{"formula": "oxygen vacancy in TiN(001)/m-HfO2(010)/TiN(001) stack with 3.7 extra O atoms per nm²", "case": "in m-HfO2, 9.2 Å from the outermost atomic plane of the electrode at interface 2, coordinated by 3 Hf, 9.4×10¹³ cm⁻²", "xc": "HSE06 hybrid DFT", "remark": "one site in one model; includes a wider rearrangement of the stack; a lone defect's would differ; not checked against measurements", "formation energy at the electrode's Fermi level (against O2 molecules) [eV]": 6.16, "scavenging energy to move this site's O into the electrode (negative if favourable) (on an inner site of the electrode's N, which is pushed towards the interface or into it) [eV]": 7.18, "scavenging energy to move this site's O into the electrode (negative if favourable) (in a vacancy of N that the electrode already has) [eV]": 2.36, "energy to move this site's O to the nearer interface (negative if favourable) [eV]": 3.92}
{"formula": "aluminum substituted for titanium in a stack of orthorhombic Hf0.5Zr0.5O2 sandwiched between TiN(111) electrodes with 5.6 extra oxygen atoms per square nanometer", "case": "electrode termination layer at interface 1, bonded to 3 N and 3 O atoms, sheet density 6.3×10¹³/cm²", "xc": "r2SCAN meta-GGA", "remark": "one site in one model; not checked against measurements", "formation energy at the electrode's Fermi level (against fcc Al and hcp Ti) [eV]": 1.30}
{"formula": "oxygen vacancy in TiN(001)/m-ZrO2(010)/TiN(001) stack with 5.5 extra O atoms per nm²", "case": "in m-ZrO2, 7.1 Å from the outermost atomic plane of the electrode at interface 1, coordinated by 4 Zr, 9.2×10¹³ cm⁻²", "xc": "r2SCAN meta-GGA", "remark": "one site in one model; includes a wider rearrangement of the stack; a lone defect's would differ; not checked against measurements", "formation energy at the electrode's Fermi level (against O2 molecules) [eV]": 6.16, "scavenging energy to move this site's O into the electrode (negative if favourable) (on an inner site of the electrode's N, which is pushed towards the interface or into it) [eV]": 5.29, "scavenging energy to move this site's O into the electrode (negative if favourable) (in a vacancy of N that the electrode already has) [eV]": 1.30, "energy to move this site's O to the nearer interface (negative if favourable) [eV]": 4.23}
{"formula": "Mo vacancy in a stack of amorphous Al2O3 between Mo(110) electrodes", "case": "N = 8.9×10¹³ cm⁻², inside the electrode at 4.4 Å from interface 1, first shell of 14 Mo", "xc": "HSE06 hybrid DFT", "remark": "one site in one model; a hybrid's energy for a metal is a doubtful reference; not checked against measurements", "formation energy at the electrode's Fermi level (against bcc Mo) [eV]": 3.73}
{"formula": "H on O's site in a stack of amorphous HfO2 between TaN(001) electrodes", "case": "1.7 Å from the electrode's outer plane at interface 1, at a site bonded to 3 Hf + 1 Ta, 8.0×10¹³ per cm²", "xc": "DFT (PBEsol)", "remark": "one site in one model; not checked against measurements", "formation energy at the electrode's Fermi level (against H2 molecules and O2 molecules) [eV]": 5.13}
{"formula": "H on O's site in a stack of amorphous HfO2 between W(110) electrodes with 6.2 more O per nm²", "case": "1.3 Å from the electrode's outer plane at interface 1, at a site bonded to 1 Hf + 2 W, 8.8×10¹³ per cm²", "xc": "LAK", "remark": "one site in one model; not checked against measurements", "formation energy at the electrode's Fermi level (against H2 molecules and O2 molecules) [eV]": 3.77}